hcp cobalt (space group P6_3/mmc), uniaxially strained by -0.8% along [1-100] by PBEsol -> unit-cell parameter a 2.439 angstrom, c 3.966 angstrom, crystallographic density Dx 9.522 g/cm^3, nearest-neighbor distance averaged over all atoms 2.434 angstrom, d_min(Co–first shell) 2.434 angstrom, maximum first-shell Co–neighbour separation r_max 2.460 angstrom [observed: unstrained Co (hexagonal, P63/mmc): a = 2.51 Å, density 8.9 g/cm³ (298 K)]
tetragonal Pt3ReY2Si4 (space group P-4m2) by HSE06 -> min. optical phonon freq. at Γ (imag. as negative) 65.49 1/cm
Rb4OsO4 (space group C2/m) by HSE06 -> calculated energy gap 1.96 eV
tetragonal GaCdMn2 (space group P4/mmm) by PBEsol -> enthalpy of formation 0.16 eV atom⁻¹